Calculations on Ti migration by the vacancy mechanism in ZrSi2 (Cmcm) (on Zr's site, paired with a vacancy of Zr, axes c < a < b) with r2SCAN (remark: not checked against measurements; activation energies built on it missed their lab check) yield a migration barrier (within the (010) plane) of 4.96 eV, a upper bound on the migration barrier (in all three dimensions) of 5.74 eV and a top of the highest hop in which the guest moves (above the lowest guest-vacancy pair) of 4.96 eV.
Calculations on Gd on Al's site in YAl3N4 (Cm) (an ordered alloy, on the 2a site with 4 N neighbours at a mean 1.96 Å, with the pure elements as reservoirs) with HSE06 (remark: the guest's 4f shell is frozen; not checked against measurements) yield a formation energy with Fermi level in mid gap of -0.07 eV, a most stable charge with Fermi level in mid gap of 0.00 e and a formation energy with Fermi level at valence band top (charge 0) of -0.07 eV.